First-principles data

We ran a collision-limit estimate on r2SCAN-D4//PBE0-D3(BJ) on the gas-phase reaction Bi(iPr)3 → Bi(iPr)2 + iPr (remark: not checked against measurements) and found that its log₁₀ of the upper-bound high-pressure-limit rate coefficient in s⁻¹ at 200 °C is 2.6, its log₁₀ of the upper-bound high-pressure-limit rate coefficient in s⁻¹ at 300 °C is 5.7 and its log₁₀ of the upper-bound high-pressure-limit rate coefficient in s⁻¹ at 400 °C is 7.8.
When the conversion of MoO(OH)Br2* and H* to MoOBr2* and H2O* on the mixed Mo–N termination of β-Mo2N(001) is calculated with rev-vdW-DF2 (remark: this method missed its lab check; the saddle is only one stage's, and another may be higher; DFT didn't follow the whole path), the reaction barrier referenced to the separately adsorbed reactants is 1.98 eV.
When TiO2 in the rutile structure with Sr on 1 of the Ti sites and 1 O site left vacant in 8 formula units (most stable of the configurations tested, unstressed, monoclinic Cm) is calculated with r2SCAN+rVV10 (remark: not checked against measurements), the O weight at the valence band maximum (VBM) is 0.98, the fractional contribution of titanium to the conduction band edge is 0.92 and the fractional contribution of oxygen to the conduction band edge is 0.08.
We ran ωB97M-V//ωB97X-D3(BJ) on gaseous Mg(OEt)2 (name: diethoxomagnesium) and found that its O 2p character of the vertically ionized orbital is 73 %, its H 1s character of the vertically ionized orbital is 18 %, its C 2p character of the vertically ionized orbital is 7 % and its RMS radius of the orbital vacated by vertical ionization is 2.6 Å.